[HSEsol] Ca3Ni2Ga3(010) surface (space group No. 12), 6.1 Å film: workfunction = 3.5 eV
[DFT-HSE06] V2W7(10-10) surface (space group No. 164), 15.2 Å film: workfunction = 4.2 eV
[HISS] FeAs, (001)-cut slab, about 9 Å thick, with P for the outermost As (remark: doubtful): workfunction = 5.0 eV
[DFT (LDA)] ZrCoGa2(001) surface (space group No. 63), 9.5 Å film: workfunction = 4.5 eV
[DFT-HSE06] PdCu3, (100)-cut slab, about 7 Å thick, with Zn for the outermost Cu: workfunction = 4.4 eV
[DFT-PBEsol] V4CrMn(110) surface (space group No. 123), 8.1 Å film: workfunction = 4.8 eV
[DFT-r2SCAN] SrPd2Si2, (100) film, about 8 Å thick: workfunction = 3.8 eV
[DFT-PBEsol] ordered PtS0.5Te1.5, neutral S-site vacancy in a sheet, 36-atom cell: workfunction = 4.5 eV
[optB88-vdW] Hf2MnRh (space group P4/mmm), (110) surface, 6.7 Å film: workfunction = 4.0 eV
[rev-vdW-DF2] PtTa2S2Se4 (space group No. 12), 2D sheet, 2 layers (remark: doubtful): workfunction = 5.4 eV
[DFT-r2SCAN] TiWCr2N2 (space group P4mm), (110) surface, 4.1 Å film: workfunction = 4.0 eV
[DFT-PBEsol] Ca3Sc2HfAs6(010) surface (space group No. 12), 17.7 Å film: workfunction = 4.2 eV
[DFT-PBEsol] Y3NbRu4(110) surface (space group No. 123), 6.9 Å film: workfunction = 3.9 eV
[rMS-RPBEl] Hf2CoAu (space group P21/m), (010) surface, 8.3 Å film: workfunction = 3.9 eV
[DFT-HSE06] FeCo2B, (010)-cut slab, about 10 Å thick, with Pd for the outermost Co (remark: doubtful): workfunction = 4.2 eV
[DFT-r2SCAN] Ge2Si7C (space group R3m), (11-20) surface, 7.5 Å film: workfunction = 4.7 eV
[DFT-r2SCAN] LaScP (space group I4/mmm), (100) surface, 4.2 Å film: workfunction = 2.9 eV
[DFT-r2SCAN] In2VO5(001) surface (space group No. 63), 5.1 Å film: workfunction = 3.3 eV
[HSE12s] Rh5Zn, (101) film, about 10 Å thick ({331} on the underlying cubic axes): workfunction = 4.6 eV
[DFT (LDA)] LaIrRhSnP(100) surface (space group No. 129), 8.2 Å film: workfunction = 4.2 eV
[DFT-PBEsol] IrNi3Se8 (space group No. 164), 2D sheet, 2 layers: workfunction = 5.1 eV
[DFT-PBEsol] Ti2GaN(11-20) surface (space group No. 160), 7.4 Å film: workfunction = 3.3 eV
[DFT-PBEsol] Fe3Ga2(10-11) surface (space group No. 166), 6.7 Å film: workfunction = 4.3 eV
[DFT-r2SCAN] Ti4SnN2O(11-20) surface (space group No. 187), 4.6 Å film: workfunction = 3.3 eV
[SCAN] IrN2 (space group P21/c), (001) surface, 9.3 Å film: workfunction = 5.2 eV
[DFT-r2SCAN] SrAgCu(11-20) surface (space group No. 187), 13.4 Å film: workfunction = 3.2 eV
[WC] VW(100) surface (space group No. 65), 4.6 Å film: workfunction = 3.2 eV
[N12] PtAg2Cu4(11-20) surface (space group No. 160), 6.8 Å film: workfunction = 4.1 eV
[MGGAC] Heusler HfPd2Al(110) surface, 6.7 Å film: workfunction = 4.1 eV
[DFT-HSE06] Ca2ZnGa6(110) surface (space group No. 12), 15.1 Å film: workfunction = 3.3 eV
[optPBE-vdW] BaCaZn, (110)-cut slab, about 11 Å thick: workfunction = 2.8 eV
[BEEF-vdW] Co2Cu2Al(001) surface (space group No. 139), 14.2 Å film: workfunction = 4.7 eV